{"compound": "LaMg2Ge2", "space_group": "P-3m1, trigonal", "method": "MACE-MPA-0 (machine-learned potential)", "heat of formation [eV per atom]": -0.51}